| crystal | case | theory | remark | nuclear quadrupole coupling constant C_Q of ¹⁷O [MHz] | quadrupolar asymmetry |
|---|---|---|---|---|---|
| amorphous InGaZnO4 (cooled at 270 K/ps) | O atom (neighbours In at 2.03 Å (which has 5 O), In at 2.04 Å (5 O), In at 2.36 Å (6 O); 3.99 Å from the defect) at an O vacancy (charge 0; the missing O was bonded to 1 In, 1 Ga and 2 Zn; nearest metals In at 1.6 Å, Zn at 1.8 Å, Ga at 2.3 Å, Zn at 2.8 Å and Ga at 3.4 Å) | HSE06 on r²SCAN geometries | such values missed their lab check; a learned potential made the glass | 4.15 | 0.41 |